formula; space group; case; method; result
Zn8S3Se2Te3; Pm; neutral Te vacancy (site 3 of 3), 32-atom cell; PBEsol; "average outward relaxation of the first-neighbor shell around the defect -0.105 Å; maximum displacement of a host atom from its unrelaxed position 0.847 Å"
trigonal Sn₇Ge₆Si₃; P3m1; aluminum at the tin position (AlSn) (site 5 of 7), 1/21 substitution; PBEsol; density of states N(E) averaged over approximately E_F ± 0.4 eV 0.156 states/eV per atom